Simulation summary

At the r²SCAN+rVV10 level, the reaction Si-CH3 + H2S → Si-SH + CH4 of one molecule with one Si-CH3 bond in organosilicate glass (SiCOH) with CH3/Si = 2/3 (Si27C18O45H54 model) (pre-reaction complex at one representative 1.85 Å Si–C bond, attacked Si coordinated by 3 O and 1 C, leaving C by 3 H and 1 Si at 108°, 112° and 113° to that bond) (remark: the glass is a bond-switching model) shows a QTAIM charge of the attacked Si center of 3.15 e, a QTAIM charge of the leaving C atom of -0.78 e, a Bader charge on the S atom of the molecule of 0.04 e and an atoms-in-molecules (AIM) net charge of the transferred hydrogen of -0.04 e. According to r²SCAN+rVV10, the reaction Si-N + NH3 → Si-NH2 + H-N of one molecule with one Si-N bond in SiBCN (amorphous, 8 at% H, model formula Si28B24N54C8H10) (at one 1.84 Å bond picked for a low transition state and for a low product, with the attacked Si bonded to 4 N, and the leaving N to 3 Si at angles of 108° and 129° to the bond, in the product) (remark: the glass is a bond-switching model) has a QTAIM charge of the attacked Si center of 3.10 e, a QTAIM charge of the leaving N atom of -2.03 e, a Bader charge on the N atom of the molecule of -1.64 e and an atoms-in-molecules (AIM) net charge of the transferred hydrogen of 0.47 e. At the r²SCAN+rVV10 level, the reaction Si-CH3 + HBr → Si-Br + CH4 of one molecule with one Si-CH3 bond in hydrogenated amorphous silicon carbonitride (SiCN:H) with 39% H (modelled as Si36N22C28H54) (at one 1.87 Å bond picked for a low product, with the attacked Si bonded to 2 N and 2 C, and the leaving C to 3 H and 1 Si at angles of 110°, 111° and 113° to the bond, at the transition state) (remark: the glass is a bond-switching model) shows a QTAIM charge of the attacked Si center of 2.91 e, a QTAIM charge of the leaving C atom of -0.70 e, a Bader charge on the Br atom of the molecule of -0.59 e and an atoms-in-molecules (AIM) net charge of the transferred hydrogen of 0.28 e. According to r²SCAN+rVV10, the reaction Si-CH3 + NH3 → Si-NH2 + CH4 of one molecule with one Si-CH3 bond in OSG (SiCOH) with one methyl group per Si atom (modeled as Si22C22O33H66) (after the molecule has cleaved one typical 1.83 Å bond between the attacked Si center with 3 O and 1 C ligands and a leaving C connected to 3 H and 1 Si at 110, 111 and 111 degrees to that bond) (remark: the glass is a bond-switching model; the molecule splits at another bond first) has a QTAIM charge of the attacked Si center of 3.23 e and a Bader charge on the N atom of the molecule of -1.64 e.